With WC, we obtain for Ni substituting for Pt (site 2 of 5) in tetragonal Zn3Pt12V [P4/mmm, #123] (8.33% Ni doping) a DOS within ~0.4 eV of E_F of 0.859 states/eV per atom.
Calculations on Hf substituting for Nb in monoclinic VNbSb4 [Cm, #8] (sublattice concentration 1/6) with optB88-vdW (remark: doubtful: it includes the strain energy of another functional's geometry) yield an energy of substitution of -0.44 eV.